First-principles data

Task: estimate the PBE result for Al(Si) in ZnSiSb2 [No. 160] (substitution level 1/13) (remark: doubtful: it includes the strain energy of another functional's geometry).
Answer: energy of substitution -0.87 eV

Task: estimate the r²SCAN result for MgCd2Te3 [Cm].
Answer: a 7.989 Å, b lattice parameter 13.84 Å, lattice parameter c 4.619 Å, density ρ 5.037 g/cm³, avg. NN distance rNN 2.809 Å and Te–neighbour distance averaged over the 4 closest atoms 2.825 Å